crystal & symmetry & system & theory & remark & result \\
\hline
O-vacancy defect near the SiO2–4H-SiC(1-100) interface & - & d = 1.2 Å from interface 2 into a-SiO2, local coordination 2 × Si & TASK & one site in one model; one charge is only metastable; the same calculation in HSE06 missed its lab check & trap energy ET − EV for the +2/+1 transition, with EV of 4H-SiC -0.19 eV; trap energy ET − EV for the +2/0 transition, with EV of 4H-SiC -0.25 eV; trap energy ET − EV for the +1/0 transition, with EV of 4H-SiC -0.32 eV \\
surface dissociation step CH4* + * → CH3* + H* on Al/Rh-terminated RhAl(110) & - & - & optB88-vdW//rev-vdW-DF2 & not checked against measurements & surface reaction energy ΔE, each adsorbate in its own cell 0.31 eV \\
Zn–O cleavage by HCl(aq) in Zn(OH)(H2O)2–OIn(OH)2(H2O) (In, Ga, Zn or Sn oxide model cluster, e.g. for IGZO or ITO) & - & via initial addition of the incoming ligand to the metal, 1 M etchant as a preformed complex, 3 added explicit waters & LC-ωPBE-D3(BJ)/SMD//B3LYP-D4 & this method missed its lab check; includes the metal's uptake of water; the metal may hold too few waters; forms with a further bridge, which can be much lower, were left out & ΔG of the reactant complex vs. separated reactants (25 °C) -56.2 kJ mol⁻¹; ΔG_TS1 relative to the sum of the isolated reactants (Zn–Cl bond making, T = 25 °C) -46.1 kJ mol⁻¹; Gibbs free energy of the intermediate (bond intact, new non-water ligand on the metal) relative to the separated reactants at 25 °C -80.0 kJ mol⁻¹; Gibbs free energy change ΔG on going from the separated reactants to the second TS (Zn–O scission) at 25 °C -49.9 kJ mol⁻¹; free energy of the product complex with respect to the isolated reactants at 25 °C -72.9 kJ mol⁻¹ \\
GaP & F-43m & interstitial He at the intrinsic stacking fault on (111), charge 0 & r²SCAN (VASP) & - & Bader charge of He at the lowest-energy site in the fault -0.1 e; minimum He–Ga separation for the most stable site within the fault 2.521 Å; Bader charge on He in the bulk-like region far from the fault -0.1 e; shortest nearest-neighbour distance d(He–Ga) at a site remote from the fault 2.413 Å; V_rel (far from the fault) 3.8 Å³ \\